Computed values

We ran the study of doping limits (r2SCAN, against HSE06's band edges) on Cu2 Si1 Te3 (space group No. 9) and found that its p-type doping limit relative to the valence band maximum is -0.70 eV and its upper limit of the Fermi level under n-type doping, measured down from the CBM is 0.52 eV. We ran r²SCAN on Ca2 Li1 Si3 (space group No. 58) and found that its formation energy is -0.5 eV/atom. We ran r²SCAN on C4 Nb4 Ti1 (space group No. 87) and found that its formation energy is -0.7 eV/atom. When a hydrogen interstitial (Hᵢ) in Cr1 Ge1 V6 (space group No. 200) is calculated with r²SCAN, the E_bind (single H interstitial) is 0.19 eV, the volume change on inserting one H atom is 2.4 Å3 and the net spin moment change of the simulation cell after inserting one hydrogen atom is 0.46 Bohr magnetons.